Calculations on missing O atom near the interface of amorphous La₂O₃ with amorphous HfO₂ (distance to interface 1 = 1.3 Å, in a-HfO₂, nearest neighbors 3 × Hf, 1 × La) with TASK (remark: one site in one model; a metastable level in HSE06; not converged with the cell's size; the same calculation in HSE06 missed its lab check) yield a transition level above valence band of amorphous La2O3 (-1/-2) of 3.71 eV.
Calculations on an O vacancy with added S near the interface of amorphous La2O3 on amorphous SiO2 (0.5 Å into the amorphous La2O3 from interface 1) with TASK (remark: one site in one model; a metastable level in HSE06; includes a wider rearrangement of the stack; its depth differs with its charge; the same calculation in HSE06 missed its lab check) yield a transition level above valence band of amorphous La2O3 (-1/-2) of 2.69 eV.